Simulation summary

We ran r²SCAN on W at the Σ3 (111)[1-10] symmetric tilt grain boundary in fcc Rh (substituting for Rh 2.2 Å from the boundary plane, one solute atom per 0.75 nm²) (remark: this method missed its lab check) and found that its dopant or impurity segregation energy, bulk Rh substitutional site as zero (negative if trapped) is -0.06 eV. When W at the coincidence interface of Rh(111) with β-Si3N4(0001) (substituting on the most compressed Rh site, one solute atom per 1.56 nm², matched at 25:3 surface cells, rotated by 30°, Si3N4 strained by 2% and 2%) is calculated with r²SCAN (remark: not checked against measurements; an idealized interface, with no sites tried inside the Si3N4), the dopant or impurity segregation energy, bulk Rh substitutional site as zero (negative if trapped) is -0.07 eV.